DFT results

AcPdSi3 (I4mm, #107) by DFT (r2SCAN) => bulk modulus 106 GPa